transition state in the aqueous cleavage of the Sn-O bond of Sn(OH)3-OIn(OH)2(H2O) (a cluster model of an oxide of In, Ga, Zn or Sn, such as IGZO or ITO) by acid hydrolysis with H3O⁺, 3 further explicit waters, etchant at 1 mol/L, hydrolysis; at this point: Sn-O breaks and H transfer by B3LYP-D4/C-PCM → Sn–O distance to the leaving group 3.083 Å, absolute value of the imaginary frequency 85 cm^-1
a-In–Ga–Zn–O with cation ratio In:Ga:Zn = 2:1:1, Ga atom (bonded to 4 O; 3.46 Å from the defect) at an O vacancy (charge +2; the missing O was bonded to 3 In and 1 Zn; nearest metals In at 2.2 Å, In at 2.4 Å, In at 2.4 Å, Zn at 2.9 Å and Ga at 3.5 Å) by HSE06 on r²SCAN geometries (remark: such values missed their lab check; a learned potential made the glass; includes a lasting rearrangement of the glass) → ⁷¹Ga quadrupole coupling constant (C_Q) 18.9 MHz